Calculated properties

1. SrCuTeF (#129), F monovacancy (VF), in the growth that favours it most: r2SCAN with HSE06 band edges charge-state +1 formation energy (E<sub>F</sub> at the VB maximum) 1.01 eV, charge-state 0 formation energy (E<sub>F</sub> at the VB maximum) 2.18 eV, charge-state -1 formation energy (E<sub>F</sub> at the VB maximum) 4.54 eV
2. SrCoZn2Ga (P4/mmm), (001) surface, ending in half a plane of SrGa over CoZn2: r2SCAN meta-GGA site-projected magnetic moment of the outermost Co atoms 1.19 μ_B
3. Sc<sub>0.9</sub>Y<sub>0.1</sub>VO<sub>4</sub> (#88), disordered solid solution: r2SCAN meta-GGA E<sub>form</sub> -3.13 eV per atom
4. magnesium manganese oxide (Mg<sub>4</sub>MnO<sub>5</sub>) (#12), (101) surface, Mg<sub>4</sub>MnO<sub>5</sub>-terminated, with Mg<sub>4</sub>MnO<sub>5</sub> beneath, from the bulk band edges: HSE06 hybrid DFT EA 0.18 eV
5. Hg0.743Zn0.257Te (F-43m), random alloy: r2SCAN+rVV10 mixing energy 6.8 meV per atom, enthalpic interaction parameter 0.071 eV per shared site, density 7.42 g/cm3, excess volume relative to Vegard's law -0.3 %
6. magnesium cadmium selenide (Mg<sub>2</sub>Cd<sub>3</sub>Se<sub>5</sub>) (#119), H interstitial defect (H<sub>i</sub>): r2SCAN+rVV10 with HSE06 band edges (1+/1-) CTL above the VBM 1.66 eV, (1+/1-) CTL below the CBM 0.60 eV
7. Ba2Ga2SiO7 (P21), (001) surface, ending in BaO over GaO, from the bulk band edges: HSE06 hybrid DFT EA 1.23 eV
8. La<sub>2</sub>Ag<sub>2</sub>O<sub>2</sub>TeSe (#99), O monovacancy (VO), in the growth that favours it most: r2SCAN with HSE06 band edges (remark: further charges may be stable) formation energy with the Fermi level at midgap 2.38 eV
9. rubidium copper vanadium sulfide (RbCu<sub>2</sub>VS<sub>4</sub>) (#40), H interstitial defect (H<sub>i</sub>), in the growth that favours it most: r2SCAN with HSE06 band edges charge-state +1 formation energy (E<sub>F</sub> at the VB maximum) 0.55 eV, charge-state 0 formation energy (E<sub>F</sub> at the VB maximum) 1.51 eV, charge-state -1 formation energy (E<sub>F</sub> at the VB maximum) 3.73 eV
10. YV2Al20 (Fd-3m), neutral Y vacancy, Y-rich: r2SCAN meta-GGA defect formation enthalpy ΔH<sub>f</sub> 2.43 eV
11. RhGeTe (#61), Sb-for-Te substitution (SbTe), in the growth that favours it most: r2SCAN with HSE06 band edges charge-state 0 formation energy (E<sub>F</sub> at the VB maximum) 0.69 eV, charge-state -1 formation energy (E<sub>F</sub> at the VB maximum) 0.77 eV
12. LiHo<sub>3</sub>Ge<sub>2</sub>O<sub>8</sub>F<sub>2</sub> (#15), Al-for-Ge substitution (AlGe): r2SCAN with HSE06 band edges (remark: 4f levels left out) (0/1-) CTL above the VBM 1.28 eV, (0/1-) CTL below the CBM 4.89 eV
13. thulium oxide iodide (#129), I monovacancy (VI): DD-RSH-CAM (remark: 4f levels left out) (1+/0) CTL above the VBM 3.86 eV, (1+/0) CTL below the CBM 1.11 eV, (0/1-) CTL above the VBM 4.44 eV, (0/1-) CTL below the CBM 0.54 eV
14. zinc telluride (#186), F-for-Te substitution (FTe), site 2b at 1/3 2/3 0.84: DD-RSH-CAM (1+/1-) CTL above the VBM 1.52 eV, (1+/1-) CTL below the CBM 1.30 eV
15. intermetallic TiFePt<sub>2</sub> (#139), (001) surface, terminated by a half-occupied layer of Pt, with TiFe beneath: r2SCAN meta-GGA surface formation energy 2.41 J/m²
16. intermetallic La<sub>4</sub>CoSnBi (#63), (001) surface, terminated by 2 La, with La<sub>2</sub>CoSnBi beneath: r2SCAN meta-GGA work function Φ 2.46 eV